Calculated properties

Calculations on gaseous GeMe2(NH2) (name: amidodimethylgermanium) with binary-encounter-Bethe (BEB) theory on G0W0 levels//ωB97X-D3(BJ) (remark: not checked against measurements) yield an electron-impact TICS at 50 eV of 13.0 Å², an electron-impact TICS at 70 eV of 13.4 Å², an electron-impact TICS at 100 eV of 12.8 Å², an electron-impact TICS at 200 eV of 9.81 Å², an electron-impact TICS at 500 eV of 5.62 Å² and an electron-impact TICS at 1000 eV of 3.37 Å².

With binary-encounter-Bethe (BEB) theory on G0W0 levels//ωB97X-D3(BJ), we obtain for gaseous CoCp(CO)(py) (name: carbonyl(cyclopentadienyl)(pyridine)cobalt) (remark: not checked against measurements; a ground state's spin is unsure) an electron-impact TICS at 50 eV of 30.8 Å², an electron-impact TICS at 70 eV of 33.1 Å², an electron-impact TICS at 100 eV of 32.9 Å², an electron-impact TICS at 200 eV of 27.2 Å², an electron-impact TICS at 500 eV of 16.7 Å² and an electron-impact TICS at 1000 eV of 10.3 Å².

With binary-encounter-Bethe (BEB) theory on G0W0 levels//ωB97X-D3(BJ), we obtain for gaseous ZrMe2 (name: dimethylzirconium) (remark: not checked against measurements; a ground state's spin is unsure) an electron-impact TICS at 50 eV of 13.7 Å², an electron-impact TICS at 70 eV of 13.7 Å², an electron-impact TICS at 100 eV of 12.9 Å², an electron-impact TICS at 200 eV of 9.78 Å², an electron-impact TICS at 500 eV of 5.55 Å² and an electron-impact TICS at 1000 eV of 3.32 Å².

With binary-encounter-Bethe (BEB) theory on G0W0 levels//ωB97X-D3(BJ), we obtain for gaseous Ta(NMe2)5 (name: pentakis(dimethylamido)tantalum (PDMAT)) (remark: not checked against measurements) an electron-impact TICS at 50 eV of 48.8 Å², an electron-impact TICS at 70 eV of 51.2 Å², an electron-impact TICS at 100 eV of 49.5 Å², an electron-impact TICS at 200 eV of 38.9 Å², an electron-impact TICS at 500 eV of 22.7 Å² and an electron-impact TICS at 1000 eV of 13.7 Å².

With binary-encounter-Bethe (BEB) theory on G0W0 levels//ωB97X-D3(BJ), we obtain for gaseous Zr(OiPr)2 (name: diisopropoxozirconium) (remark: not checked against measurements; a ground state's spin is unsure; spin-contaminated) an electron-impact TICS at 50 eV of 26.1 Å², an electron-impact TICS at 70 eV of 27.3 Å², an electron-impact TICS at 100 eV of 26.4 Å², an electron-impact TICS at 200 eV of 20.9 Å², an electron-impact TICS at 500 eV of 12.3 Å² and an electron-impact TICS at 1000 eV of 7.44 Å².

Calculations on gaseous Ru(acac)2(CO) (name: bis(acetylacetonato)(carbonyl)ruthenium) with binary-encounter-Bethe (BEB) theory on G0W0 levels//ωB97X-D3(BJ) (remark: not checked against measurements) yield an electron-impact TICS at 50 eV of 39.0 Å², an electron-impact TICS at 70 eV of 41.8 Å², an electron-impact TICS at 100 eV of 41.4 Å², an electron-impact TICS at 200 eV of 33.8 Å², an electron-impact TICS at 500 eV of 20.3 Å² and an electron-impact TICS at 1000 eV of 12.4 Å².

Calculations on gaseous ZnMe(NC4H8) (name: methyl(pyrrolidino)zinc) with binary-encounter-Bethe (BEB) theory on G0W0 levels//ωB97X-D3(BJ) (remark: not checked against measurements) yield an electron-impact TICS at 50 eV of 18.4 Å², an electron-impact TICS at 70 eV of 19.6 Å², an electron-impact TICS at 100 eV of 19.3 Å², an electron-impact TICS at 200 eV of 15.9 Å², an electron-impact TICS at 500 eV of 9.76 Å² and an electron-impact TICS at 1000 eV of 6.07 Å².

Calculations on gaseous HfI2 (name: hafnium diiodide) with binary-encounter-Bethe (BEB) theory on G0W0 levels//ωB97X-D3(BJ) (remark: not checked against measurements; spin-contaminated) yield an electron-impact TICS at 50 eV of 16.8 Å², an electron-impact TICS at 70 eV of 16.3 Å², an electron-impact TICS at 100 eV of 14.8 Å², an electron-impact TICS at 200 eV of 10.7 Å², an electron-impact TICS at 500 eV of 5.85 Å² and an electron-impact TICS at 1000 eV of 3.45 Å².

With binary-encounter-Bethe (BEB) theory on G0W0 levels//ωB97X-D3(BJ), we obtain for gaseous Mo(cod)(CO)4 (name: tetracarbonyl(1,5-cyclooctadiene)molybdenum) (remark: not checked against measurements) an electron-impact TICS at 50 eV of 37.2 Å², an electron-impact TICS at 70 eV of 39.8 Å², an electron-impact TICS at 100 eV of 39.1 Å², an electron-impact TICS at 200 eV of 31.6 Å², an electron-impact TICS at 500 eV of 18.8 Å² and an electron-impact TICS at 1000 eV of 11.5 Å².

Calculations on gaseous La(NMe2)2(OH) (name: bis(dimethylamido)(hydroxo)lanthanum) with binary-encounter-Bethe (BEB) theory on Hartree-Fock orbitals with an ωB97M-V threshold (remark: not checked against measurements) yield an electron-impact TICS at 50 eV of 21.7 Å², an electron-impact TICS at 70 eV of 23.1 Å², an electron-impact TICS at 100 eV of 22.7 Å², an electron-impact TICS at 200 eV of 18.1 Å², an electron-impact TICS at 500 eV of 10.7 Å² and an electron-impact TICS at 1000 eV of 6.48 Å².

With binary-encounter-Bethe (BEB) theory on G0W0 levels//ωB97X-D3(BJ), we obtain for gaseous MoCpH(CO) (name: carbonyl(cyclopentadienyl)hydridomolybdenum) (remark: not checked against measurements) an electron-impact TICS at 50 eV of 21.9 Å², an electron-impact TICS at 70 eV of 22.9 Å², an electron-impact TICS at 100 eV of 22.1 Å², an electron-impact TICS at 200 eV of 17.5 Å², an electron-impact TICS at 500 eV of 10.2 Å² and an electron-impact TICS at 1000 eV of 6.21 Å².

With binary-encounter-Bethe (BEB) theory on G0W0 levels//ωB97X-D3(BJ), we obtain for gaseous Re(O)Me (name: methyloxorhenium) (remark: not checked against measurements) an electron-impact TICS at 50 eV of 10.5 Å², an electron-impact TICS at 70 eV of 11.0 Å², an electron-impact TICS at 100 eV of 10.7 Å², an electron-impact TICS at 200 eV of 8.52 Å², an electron-impact TICS at 500 eV of 5.05 Å² and an electron-impact TICS at 1000 eV of 3.07 Å².

With binary-encounter-Bethe (BEB) theory on G0W0 levels//ωB97X-D3(BJ), we obtain for gaseous As(NMe2) (name: (dimethylamido)arsenic) (remark: not checked against measurements; a ground state's spin is unsure) an electron-impact TICS at 50 eV of 12.5 Å², an electron-impact TICS at 70 eV of 12.9 Å², an electron-impact TICS at 100 eV of 12.2 Å², an electron-impact TICS at 200 eV of 9.39 Å², an electron-impact TICS at 500 eV of 5.37 Å² and an electron-impact TICS at 1000 eV of 3.22 Å².

Calculations on gaseous LaEt3 (name: triethyllanthanum) with binary-encounter-Bethe (BEB) theory on Hartree-Fock orbitals with an ωB97M-V threshold (remark: not checked against measurements) yield an electron-impact TICS at 50 eV of 23.1 Å², an electron-impact TICS at 70 eV of 24.0 Å², an electron-impact TICS at 100 eV of 22.9 Å², an electron-impact TICS at 200 eV of 17.7 Å², an electron-impact TICS at 500 eV of 10.2 Å² and an electron-impact TICS at 1000 eV of 6.12 Å².

With binary-encounter-Bethe (BEB) theory on G0W0 levels//ωB97X-D3(BJ), we obtain for gaseous W(CO)4(SMe2) (name: tetracarbonyl(dimethyl sulfide)tungsten) (remark: not checked against measurements) an electron-impact TICS at 50 eV of 27.4 Å², an electron-impact TICS at 70 eV of 29.2 Å², an electron-impact TICS at 100 eV of 28.7 Å², an electron-impact TICS at 200 eV of 23.2 Å², an electron-impact TICS at 500 eV of 13.8 Å² and an electron-impact TICS at 1000 eV of 8.45 Å².

With binary-encounter-Bethe (BEB) theory on G0W0 levels//ωB97X-D3(BJ), we obtain for gaseous FeCpEt(CO)2 (name: dicarbonyl(cyclopentadienyl)(ethyl)iron) (remark: not checked against measurements) an electron-impact TICS at 50 eV of 25.5 Å², an electron-impact TICS at 70 eV of 27.6 Å², an electron-impact TICS at 100 eV of 27.6 Å², an electron-impact TICS at 200 eV of 23.0 Å², an electron-impact TICS at 500 eV of 14.1 Å² and an electron-impact TICS at 1000 eV of 8.71 Å².